According to r2SCAN+D3(BJ), a 2D form of RhGaSe3 has a VBM depth below vacuum of 5.78 eV.
At the OFR2 level, tetragonal AgAl5 (#123) shows an electronic DOS in a window of about ±0.4 eV centered on the Fermi energy of 0.371 states/eV per atom.
According to mBJ, MoO2 (Fm-3m) has a largest local magnetic moment (spin contribution) of 1.810 μB.
At the HSE level, the (010) surface of monoclinic CaP4 (#14) (5.2 Å film) shows a theoretical E_gap of 1.11 eV.
At the r²SCAN level, Se substituting for F in Cs2RbGaF6 (Fm-3m) (1 in 18) shows an avg. dopant–NN distance of 2.539 Å and a change in average atomic volume of 7.954 %.
According to MS0, a neutral Ge-on-vanadium antisite defect (Ge_V) in tetragonal Ti2VGe2 (#127) (30-atom cell) has an electronic DOS in a window of about ±0.4 eV centered on the Fermi energy of 0.541 states/eV per atom.
According to GW (G₀W₀@r2SCAN), Sb at the Mg position (Sb_Mg) in orthorhombic MgZn2S2Se (#44) (1 in 9) (remark: doubtful) has a theoretical largest energy gap near the Fermi level of 1.136 eV.
According to GGA-PBEsol, a sheet of Pt3S2Te3Se has a formation enthalpy of -0.32 eV per atom.
According to HSE, orthorhombic Cu9AlIn2 (#71) has a theoretical E_gap of 0.00 eV.
According to HSE, Cd substituting for Mg in Mg2Pt9Sb (P4/mmm) (1 in 8) has an electronic DOS in a window of about ±0.4 eV centered on the Fermi energy of 0.480 states/eV per atom.
At the HLE16 level, the (101) surface of scheelite-type SrWO4 (4.9 Å film) shows an electron affinity of 3.57 eV.
At the HSE level, the (010) surface of LiFePb2O6 (C2/c) (7.9 Å film) (remark: not the ground state) shows a largest local magnetic moment (spin contribution) of 3.506 μB.